* 4H-SiC, Ti substituting for Si (Ti_{Si}), on the 2a site with 4 C neighbours at a mean 1.88 Å: HSE06 (remark: this method missed its lab check on levels) full width at half maximum of the emission band at 300 K for hole capture at charge -1 0.48 eV
* YAG (Y3Al5O12) in Ia-3d, interstitial Ta: HSE06 (remark: a lower state may be missing; an unsure finite-size correction; this method missed its lab check on levels) emission FWHM at 300 K for electron capture in charge state +5 0.74 eV
* α-Ga2O3 in R-3c, Al substituting for Ga (Al_{Ga}): DD-RSH-CAM (remark: a charge may not be stable) emission FWHM at 300 K for electron capture in charge state +1 0.81 eV
* α-Al2O3 in R-3c, Zr on Al's site: DD-RSH-CAM (remark: this method missed its lab check on levels) full width at half maximum of the emission band at 300 K for hole capture at charge 0 0.81 eV
* AlN, Cr interstitial (Cr_{i}): HSE06 (remark: a lower state may be missing; this method missed its lab check on levels) full width at half maximum of the emission band at 300 K for hole capture at charge +1 0.60 eV
* monoclinic ZrO2 in P21/c, Ni substituting for Zr (Ni_{Zr}): HSE06 (remark: this method missed its lab check on levels) emission FWHM at 300 K for electron capture in charge state -1 0.74 eV